Q: What does rev-vdW-DF2 give for SiHBr on Si-terminated C54-TiSi₂(111) (remark: this method missed its lab check)?
A: The formation energy relative to SiH₄(g), HBr(g) and H₂(g) is -1.38 eV.

Q: What does rev-vdW-DF2 give for CH3CH(CH3)CH3 adsorbed on Al/Rh-terminated RhAl(110)?
A: The ΔZPE of adsorption is -0.02 eV, the adsorbate net charge from Bader charge analysis is -0.02 e, the work function change upon adsorption at one adsorbate per 1.01 nm² is -0.42 eV and the highest adsorbate normal-mode frequency (harmonic approximation) is 2988 cm^-1.

Q: What does rev-vdW-DF2//r2SCAN+rVV10 give for the reaction Ru(cymene)(chd) → C16H21Ru* + H* (by C-H scission; Ru(cymene)(chd) = (1,3-cyclohexadiene)(p-cymene)ruthenium) at a full inhibitor layer of aniline (bound by aniline → C6H6N* + ½ H2; 1.9 per nm²), less one molecule per cell, on clean Ru(0001) (slab cell with a surface area of 1.57 nm²) (remark: not checked against measurements; a higher saddle may lie on the way)?
A: The energy of the transition state with respect to the separated reactants is -1.77 eV and the shift of the transition-state energy by the inhibitor, inhibited less uninhibited surface, each at its best site is 0.06 eV.

Task: estimate the DD-RSH-CAM result for a substitutional F atom in diamond (carbon) (remark: a further charge may be stable).
Answer: max. stable charge state q 1 e

Q: What does r²SCAN give for NiB [Cmcm] (remark: not checked against measurements)?
A: The aa component of the squared intraband plasma frequency, (ħω_p,aa)² is 18.7 eV², the square of the intraband plasma energy along the b axis is 27.0 eV² and the squared Drude plasma frequency (ħω_p)² along c is 32.4 eV².

Task: estimate the ωB97X-D3(BJ) result for the gas-phase reaction Hf(CH3O)(MeCp)2(CH3) + SiH(NH2)3 → HfH(CH3O)(MeCp)2 + Si(CH3)(NH2)3 (second reactant: a molecular model of a hydride on nitride; surface modeled: silicon nitride).
Answer: ΔrS(298 K, 1 bar) 7.2 J/(mol K) and zero-point energy correction to the reaction enthalpy -1.4 kJ/mol

Task: estimate the TASK result for interstitial H near the interface of SiO2 on the polar faces of 4H-SiC (1.1 Å into the amorphous SiO2 from interface 2, the C face, (000-1), of 4H-SiC against SiO2, bonded to 1 O at charge +1, bonded to 1 O at charge -1) (remark: one site in one model; shallow levels aren't counted; probably a metastable form; the H stays a proton, with its electrons on the stack's own atoms; its depth differs with its charge).
Answer: stable charge state at the VBM of 4H-SiC 1 e and q at EF = E_CBM (4H-SiC) -1 e

Q: What does LAK on r2SCAN geometries give for a Ga atom (bonded to 4 O; 3.63 Å from the defect) at an O vacancy holding one H (charge +1; as H on metal; the missing O was bonded to 2 In, 1 Ga and 1 Zn; nearest metals Ga at 1.8 Å, Zn at 2.0 Å, In at 2.5 Å, In at 3.1 Å and In at 3.7 Å) in a-InGaZnO₄ (low density, 5.24 g/cc) (remark: such values missed their lab check; a learned potential made the glass; the sign means little, as η is near 1)?
A: The ⁷¹Ga NMR quadrupolar coupling parameter C_Q is -14.0 MHz.

Q: What does rev-vdW-DF2 give for an ordered monolayer of the phosphonic acid C8H19O3P (R-PO(OH)2 → RPO3H* + ½ H2, R = octyl) on clean Mo(110) (2-molecule cell, 4.09 molecules/nm²) (remark: this kind of calculation missed its lab check)?
A: The monolayer thickness (top atom of the uncoated surface to top atom of the molecules, excluding H) is 10.7 Å.

Task: estimate the B3LYP-D4/C-PCM with no outer waters result for [GeF₄(OH)(H₂O)]- in aqueous media (octahedrally coordinated, singlet spin state).
Answer: smallest bond length between Ge and F 1.812 Å, greatest distance from Ge to a bonded F atom 1.831 Å, d(Ge–OH) 1.827 Å and Ge–Ow bond distance 2.123 Å

Task: estimate the ωB97M(2)//PBE0-D3(BJ) result for the gas-phase reaction Fe(acac)3 + NH3 → Fe(NH2)(acac)2 + Hacac (acac: acetylacetonato) (remark: not checked against measurements; a ground state's spin is unsure).
Answer: heat of reaction at 298 K (ΔH, negative if exothermic) 96.1 kJ/mol

Task: estimate the r²SCAN result for an In atom (bonded to 5 O and 1 H; to 5 O without the defect; 1.92 Å from the defect) at interstitial H (charge -1; as H on metal; nearest metals In at 1.9 Å, In at 1.9 Å, In at 3.0 Å, In at 3.1 Å and In at 3.4 Å) in amorphous In-Zn oxide (In:Zn = 2:1) (remark: not checked against measurements; a learned potential made the glass; the structure isn't a minimum in HSE06; usually not the lowest form at this charge; without the cell's charged background, about 0.2 eV higher per unit of positive charge; with the core hole its sign may differ).
Answer: initial-state ΔBE(In 1s) vs. the In mean in the defect-free film -0.52 eV and initial-state ΔBE(In 1s) vs. the same atom without the defect -0.25 eV

Q: What does transition-state theory with Eckart tunneling on PW6B95-D3(BJ)//ωB97X-D3(BJ) give for the gas-phase protolysis Ir(EtCp)(cod) + HI → Ir(cod)I + EtCpH (EtCpH: 1-ethylcyclopentadiene, cod: 1,5-cyclooctadiene) (remark: the same calculation in ωB97M-V missed its lab check on rates)?
A: The log10 rate constant (cm3 molecule-1 s-1, 100 °C, high-P limit) is -22.3, the log10 rate constant (cm3 molecule-1 s-1, 200 °C, high-P limit) is -20.5, the log10 rate constant (cm3 molecule-1 s-1, 300 °C, high-P limit) is -19.4 and the log10 rate constant (cm3 molecule-1 s-1, 400 °C, high-P limit) is -18.6.

Q: What does r2SCAN on PBEsol geometries give for randomly placed Cu vacancies in CuAl2 [I4/mcm] (2.9 per 100 lattice sites, or 9% of the Cu sites)?
A: The rough proportion of the projected density of states (PDOS) at the Fermi energy due to copper is 52 % and the rough proportion of the projected density of states (PDOS) at the Fermi energy due to aluminum is 48 %.

Q: What does HISS give for Cu on Si's site in 4H-SiC [P63mc] (on the hexagonal site of Si, net spin 2 μB at charge -1 and 1 μB at charge -2) (remark: this method missed its lab check)?
A: The charge-state transition level (-/2-) referenced to the VBM is 2.08 eV and the charge-state transition level (-/2-) under the CBM is 1.60 eV.

Q: What does HSE06-D3(BJ)//r2SCAN+rVV10 with a ωB97M-V cluster correction give for the reaction O-MoCl4* + H2O + H2O → O-MoCl3(OH)* + HCl + H2O (co-reactant's ligand exchange; following O-H* + MoCl5 → O-MoCl4* + HCl; the grafted Mo is bonded to one O of the surface) on hydroxylated α-cristobalite SiO₂(101) with 4.9 single silanols per nm² (lateral cell area of 1.63 nm²) (remark: r2SCAN+rVV10 missed its lab check on barriers; the saddle may be that of another motion)?
A: The activation energy from an intermediate is 0.83 eV, the ETS − E(separated reactants) is -0.71 eV, the reverse reaction barrier measured from an intermediate is 0.50 eV and the overall energy barrier including desorption (largest rise from any state to a later one) is 1.60 eV.

Task: estimate the scalar-relativistic ωB97M-V result for an isolated pair of neutral Ar and Pt atoms (lowest electronic state found, classical scattering by the repulsive part of the potential, by centre-of-mass energy) (remark: not checked against measurements).
Answer: MTCS at 100 eV 4.21 Å², MTCS at 300 eV 2.66 Å², MTCS at 1000 eV 1.47 Å² and MTCS at 3000 eV 0.761 Å²

Task: estimate the optB88-vdW//rev-vdW-DF2 result for CCHCH2CCCHCHC adsorbed on Ir(211) (remark: the same calculation in rev-vdW-DF2 missed its lab check).
Answer: ΔE_form (ref. CH₄(g) and H₂(g)) 7.51 eV

Task: estimate the optB88-vdW//rev-vdW-DF2 result for an adlayer of Cp on Si-terminated PtSi(011) (axes b < a < c) (lateral cell area: 1.58 nm²) (remark: not checked against measurements).
Answer: integral formation energy per adsorbate at 5.1 nm⁻², CH₄(g)/H₂(g) references 5.07 eV

Q: What does LDA give for Ruddlesden-Popper Sr3Hf2O7 ((001) film at 0% biaxial strain, space group Cmc21) (remark: not checked against measurements)?
A: The strain energy relative to the unstrained cell is 0.0 meV per formula unit and the average in-plane stress (tensile positive) is 0.0 GPa.

Task: estimate the HSE06 + Boltzmann transport with a constant mean free path result for tetragonal YCuP₂ [P4/nmm] (r2SCAN-relaxed structure) (remark: not checked against measurements).
Answer: three-axis average of the transverse orbital MR at a field-mean free path product of 100 T nm 0.77 %, three-axis average of the transverse orbital MR at a field-mean free path product of 1000 T nm 41 %, longitudinal orbital magnetoresistance Δρ/ρ at Bℓ = 100 T nm, averaged over three axes 0.14 % and longitudinal orbital magnetoresistance Δρ/ρ at Bℓ = 1000 T nm, averaged over three axes 1.8 %

Q: What does PBEsol on HSE06 geometries give for an Au interstitial defect in diamond cubic silicon [Fd3̄m] (0 charge state, S = 1/2, nearly tetrahedral (Td) symmetry) (remark: this charge is never the stable one; probably depends on the cell's size)?
A: The total spin population on the Au atoms is 0.10 electrons and the total spin population on the Si atoms is 0.90 electrons.

Q: What does ωB97X-D3(BJ) give for gaseous Ti(NMe2)⁺ (triplet, cation of: (dimethylamido)titanium)?
A: The Ti-N internuclear distance is 1.827 Å.

Task: estimate the PBEsol ΔSCF on r2SCAN+rVV10 geometries result for a Si atom (in C2H6Si; bonded to 2 C, and to 2 Ru of the surface) of reacted SiMe3Cl (split into C2H6Si (on Ru), CH3 (on Ru) and Cl (on Al and Ru)) on pristine RuAl (110) facet (coverage = 1.00/nm2) (remark: not checked against measurements; other products may be lower).
Answer: work-function-corrected Si 2p3/2 BE shift (adsorbate-free surface Φ added) relative to Si bonded to 3 C and Cl in gas-phase TMSCl -2.85 eV

Q: What does G₀W₀@r2SCAN + r2SCAN relaxation energies give for a Mo atom occupying a Li lattice site in ferroelectric lithium tantalate [R3c] (remark: less sure for a partly filled d or f shell; an unsure finite-size correction; the host's gap is unsure; not converged with the cell's size; not checked against measurements)?
A: The charge-state transition level (5+/4+) referenced to the VBM is 2.49 eV.

Q: What does PBEsol on r2SCAN+rVV10 geometries give for a perovskite cell of 4 SrTiO₃ units with 1 of its strontium atoms replaced by barium ((111) film clamped to the lattice of SrRuO3, space group Pm, pseudocubic axes a ≤ b ≤ c) (remark: not checked against measurements; for one orientation of the dopants)?
A: The mean Z*aa(Ba) is 2.74 e, the site-averaged b-axis Born effective charge of barium is 2.77 e, the ⟨Z*cc⟩ of Ba is 2.77 e, the mean Z*aa(Sr) is 2.57 e, the site-averaged b-axis Born effective charge of strontium is 2.57 e and the ⟨Z*cc⟩ of Sr is 2.57 e.

Q: What does RPBE on rescaled r2SCAN geometries give for the substitutional Ti-P pair (both on Al sites) in cubic aluminum (Al) [Fm3̄m] (periodic simulation cell of 108 sites) (remark: not checked against measurements; takes r2SCAN's k-mesh correction, which is too large for this functional; only an order of magnitude, with no vibrational entropy)?
A: The log₁₀ K_pair at 100 °C (dilute-limit equilibrium ratio of pair concentration to the product of isolated-solute concentrations, all per host atom) is 3.2 and the log₁₀ K_pair at 400 °C (dilute-limit equilibrium ratio of pair concentration to the product of isolated-solute concentrations, all per host atom) is 2.4.

Q: What does transition-state theory on optB88-vdW//r2SCAN+rVV10 give for the reaction O-H* + PH3 → O-PH2* + H2 on amorphous Al2O3 with 7.2 OH per nm² (1.11 nm² cell, gas at 10 Pa) (remark: not checked against measurements; one patch of a glass that a learned potential made; other bonds change too; the slab has a lower form)?
A: The log10 of the desorption rate constant of the gaseous product in s⁻¹ at 250 °C is 12.6.

Task: estimate the CCSD(T)//ωB97X-D3(BJ) result for the gas-phase EI fragmentation pathway WH₂F₄ + e⁻ → WH₂F₃ + F⁺ + 2e⁻ (remark: not checked against measurements).
Answer: thermodynamic energy threshold E_thr at 0 K 22.15 eV

Task: estimate the BEEF-vdW on rescaled rev-vdW-DF2 geometries result for Pt in place of one Si atom 4.4 Å below the Si-terminated tetragonal MoSi2(112) surface (remark: the same calculation in rev-vdW-DF2 missed its lab check on pure metals).
Answer: energy to replace one silicon atom with platinum using the elemental solids as reservoirs 2.26 eV

Q: What does r2SCAN+rVV10 give for the reaction O-H* + Hf(NMe2)4 → O-Hf(NMe2)3* + HNMe2 (Hf(NMe2)4 = tetrakis(dimethylamido)hafnium) at a full inhibitor layer of bis(dimethylamino)dimethylsilane (bound by SiMe2(NMe2)2 + 2 H* → SiC4H13N* + C2H7N; 2.0 per nm²), less one molecule per cell, on a-WO₃ with 4.1 OH/nm² (W native oxide model) (slab cell with a surface area of 1.46 nm²) (remark: not checked against measurements; from a constrained structure, not a true saddle; one patch of a glass that a learned potential made; the true top may be higher)?
A: The energy of the transition state with respect to the separated reactants is -0.12 eV, the activation energy from the adsorbed state is 0.82 eV and the shift of the transition-state energy by the inhibitor, inhibited less uninhibited surface, each at its best site is 1.28 eV.

Task: estimate the ωB97M-V/C-PCM//B3LYP-D4 result for the transformation of Si(OH)₃(OSi(OSiH₃)₃) into SiF(OH)₃ and Si(OH)(OSiH₃)₃ by reaction with HF under aqueous conditions (in pure water, 1 M undissociated molecules, continuum solvation only) (remark: checked against only a few measurements).
Answer: Gibbs free energy of reaction at 25 °C -28.4 kJ/mol